Computed values

Crystal	Space group	System	Functional	Strain perpendicular to the (11$\bar{2}$0) plane [%]
Cd5HgS3Te3	P3m1	+1% biaxial strain in the (11-20) plane	r2SCAN meta-GGA	-1.098
ordered Si$_{0.5}$Ge$_{0.5}$	No. 156	biaxial ε$_∥$ = +3%, (11$\bar{2}$0) plane	DFT (PBEsol)	-1.257
RuPt	No. 187	biaxial ε$_∥$ = +1.5%, (11$\bar{2}$0) plane	r2SCAN meta-GGA	-1.377
HfNb2CN2	P3m1	+2% biaxial strain in the (11-20) plane	r2SCAN meta-GGA	-1.530